Computed values

cyclo-C(CHCH)CCHCHCHCH_ads at the Ru(10$\bar{1}$5) surface | RPBE//rev-vdW-DF2 (remark: the same calculation in rev-vdW-DF2 missed its lab check) | formation energy (against CH4(g) and H2(g)) 9.35 eV
cyclo[C(CH3)(O)CHCHCHCH] adsorbed on Rh(111) | r²SCAN+rVV10//rev-vdW-DF2 (remark: the same calculation in rev-vdW-DF2 missed its lab check; the slab's lower magnetic state isn't used) | formation energy (against CH4(g), H2O(g) and H2(g)) 5.73 eV
Mo(110) with adsorbed Mo(CH$_2$CHCHCH$_2$)(CH$_2$CHCCH$_2$) | RPBE//rev-vdW-DF2 (remark: the same calculation in rev-vdW-DF2 missed its lab check) | formation energy (against Mo(s), CH4(g) and H2(g)) 8.67 eV
adsorbed ScHBr$_2$ on Al/Sc-terminated Al$_3$Sc(111) | r²SCAN+rVV10//rev-vdW-DF2 (remark: the same calculation in rev-vdW-DF2 missed its lab check) | formation energy (against Sc(s), HBr(g) and H2(g)) -5.76 eV
SiBr2N(CH3)2 adsorbed on Si-terminated hexagonal MoSi2(10-11) | r²SCAN+rVV10//rev-vdW-DF2 (remark: the same calculation in rev-vdW-DF2 missed its lab check) | formation energy (against CH4(g), NH3(g), SiH4(g), HBr(g) and H2(g)) -1.51 eV
Ti(cyclo[CCHCHCHCH])(CH3)2Cp adsorbed on Si-terminated C49-TiSi2(021) (axes a < c < b) | rev-vdW-DF2 (remark: this method missed its lab check) | formation energy (against Ti(s), CH4(g) and H2(g)) 10.49 eV
(O$_2$)_i in low-density a-InGaZnO$_4$ (ρ = 4.75 g cm⁻³), site next to a void, relaxing at q = 0 to triplet O$_2$ with no O–metal bonds, Fermi level at the CBM, referenced to gas-phase O$_2$ | HSE06 (remark: a learned potential made the glass; not checked against measurements, and a related check on crystals missed; without dispersion; one site in one model; includes a lasting rearrangement of the glass) | formation energy (charge -2) -0.39 eV
Ir(211) with adsorbed COOH | r²SCAN+rVV10//rev-vdW-DF2 (remark: the same calculation in rev-vdW-DF2 missed its lab check) | formation energy (against H2O(g), CH4(g) and H2(g)) 0.66 eV
Cu(111) with adsorbed CHC(C)OH | rev-vdW-DF2 (remark: this method missed its lab check) | formation energy (against CH4(g), H2O(g) and H2(g)) 6.03 eV
adsorbed CH$_3$N(CH)CH$_3$ on Al/Rh-terminated RhAl(110) | RPBE//rev-vdW-DF2 (remark: the same calculation in rev-vdW-DF2 missed its lab check) | formation energy (against CH4(g), NH3(g) and H2(g)) 3.91 eV